DFT results

With SCAN, we obtain for the Mn-Ga-Al compound MnGa2Al6 (space group No. 189) (P-62m order with 0% unlike pairs) an electronic density of states near the Fermi level (within about 0.4 eV) of 0.361 states/eV per atom.
Calculations on BiLa4Se2S (space group No. 69) with vdW-DF2 yield an electronic density of states near the Fermi level (within about 0.4 eV) of 0.656 states/eV per atom.
With LDA, we obtain for CoNiCl6 (space group P-31m) (remark: doubtful: the average over energy may be far from the value at the Fermi level itself, and can even change the other way) an electronic density of states near the Fermi level (within about 0.4 eV) of 0.654 states/eV per atom.
With HSE06, we obtain for Ni3PdTi2ZrP4 (space group No. 6) an electronic density of states near the Fermi level (within about 0.4 eV) of 0.223 states/eV per atom.
With PBEsol, we obtain for Cu3SbS4 (space group No. 215) (P-43m order) an electronic density of states near the Fermi level (within about 0.4 eV) of 0.354 states/eV per atom.
Calculations on Ni2Fe2Co2Pd (space group Cm) (R3m order with 0% unlike pairs) with r²SCAN-L yield an electronic density of states near the Fermi level (within about 0.4 eV) of 0.984 states/eV per atom, a spin polarisation of the electronic states near the Fermi level of -66.12 % and a maximum site-projected spin moment of 2.739 Bohr magnetons.
Calculations on silver aluminium diselenide (AgAlSe2) (space group No. 38) with LDA (VWN) yield an electronic density of states near the Fermi level (within about 0.4 eV) of 0.172 states/eV per atom.
With r²SCAN+rVV10, we obtain for the Cu-Sn compound CuSn4 (space group No. 152) an electronic density of states near the Fermi level (within about 0.4 eV) of 0.438 states/eV per atom.
Calculations on Y6AsP4Bi (space group No. 12) (+1.6% uniaxial strain along [001]) with SCAN yield an electronic density of states near the Fermi level (within about 0.4 eV) of 0.115 states/eV per atom.
With r2SCAN, we obtain for the Ta-Al compound Ta6Al7 (space group No. 166) (-3% uniaxial strain along [11-20]) an electronic density of states near the Fermi level (within about 0.4 eV) of 0.557 states/eV per atom, an E_strain of 13.44 meV per atom and a uniaxial stress (tension positive) of -9.234 GPa.
With HISS, we obtain for the yttrium titanium nitride Y5Ti3N8 (space group No. 166) (+0.8% uniaxial strain along [1-100]) an electronic density of states near the Fermi level (within about 0.4 eV) of 0.215 states/eV per atom, an E_strain of 0.917 meV per atom and a uniaxial stress (tension positive) of 2.989 GPa.
Calculations on the Ag-Pd-Al compound Ag5PdAl9 (space group No. 146) (+3.6% biaxial strain in the (10-10) plane) with r²SCAN+D3(BJ)-ATM yield an electronic density of states near the Fermi level (within about 0.4 eV) of 0.278 states/eV per atom.